First-principles data

1. AuAgSb (space group F-43m), (110) surface, 4.5 Å film: r²SCAN density of electronic states g(E) within roughly 0.2 eV on either side of the Fermi level 0.505 states/eV per atom
2. Rb4KI5 (space group I4/mmm): MACE-MPA-0 (machine-learned potential) shear modulus (VRH average) 4.36 GPa, isotropic Young's modulus in the Voigt–Reuss–Hill (VRH) scheme 11.35 GPa, single-crystal elastic constant C11 14.84 GPa, single-crystal elastic constant C12 9.42 GPa, single-crystal elastic constant C13 4.08 GPa, single-crystal elastic constant C33 20.46 GPa
3. P2 S1 Sc6 Te3 (space group #2), N-on-P substitution, 1 out of 6: PET-OMAD-S (machine-learned potential) substitution energy 0.38 eV
4. Ca2 Ga1 In3 Zn4 (space group #115), neutral antisite Ca on the In sublattice (5-fold site), 30 atoms per supercell: HSE06 density of electronic states g(E) within roughly 0.4 eV on either side of the Fermi level 0.291 states/eV per atom
5. Co3 Zn1 (space group #187), neutral vacancy on the Zn sublattice, 36-atom host supercell, Zn-rich regime: PBEsol (remark: doubtful) defect formation energy 1.19 eV
6. Hg1 S2 Sn1 (space group #156), Bi-on-S substitution (site 1 of 2), 1 out of 18: r²SCAN+rVV10 (remark: doubtful) substitution energy 2.18 eV
7. Al2 As1 Ga4 N2 P3 (space group #1): r²SCAN mixing energy relative to Ga6N2P3As and Al6N2P3As in the Cm structure 25.05 meV per atom
8. C2 Cu1 Rb1 (space group #131), neutral vacancy on the C sublattice, 32 atoms per supercell: AM05 total magnetization of the cell 2 μ_B, largest local spin magnetic moment μ_spin 1.271 μ_B
9. Bi2 La3 S1 (space group #164), C-on-S substitution, 1 out of 4: r²SCAN density of electronic states g(E) within roughly 0.4 eV on either side of the Fermi level 0.286 states/eV per atom
10. NiSnF6 (space group R-3), In substituting for Sn, 1 in 4: PBEsol+SOC total magnetization of the cell 8.975 μ_B, largest local spin magnetic moment μ_spin 1.828 μ_B, maximum absolute site-resolved orbital moment m_orb 0.211 μ_B
11. Hg1 La1 Pd1 (space group #157), neutral antisite Hg on the Pd sublattice (next to 6 Hg and 3 La), supercell size: 27 atoms, reference: pure elements: mBEEF (remark: doubtful: it includes the strain energy of another functional's geometry) defect formation energy 0.63 eV
12. As2 Cl9 Cs3 (space group #164), Ba-on-Cs substitution (site 2 of 2), 1 out of 6: MS-PBEl calculated HOMO-LUMO gap 1.061 eV
13. Cr5Mn, (100) film, about 13 Å thick ({100} on the underlying cubic axes), with Mo for the outermost Cr: HSE12s density of electronic states g(E) within roughly 0.2 eV on either side of the Fermi level 0.542 states/eV per atom
14. In5 Pt1 Y3(10-10) (space group #189), film 19.2 angstroms in thickness: r²SCAN+SOC calculated VBM–CBM gap 0.00 eV
15. Sr2AuCu (space group P21/m), La substituting for Sr (next to 3 Au and 4 Cu), 1 in 16: HSE06 substitution energy -0.02 eV
16. Ca1 Ge1 Pt1 (space group #198), Na-on-Ca substitution, 1 out of 8: PBEsol substitution energy 1.51 eV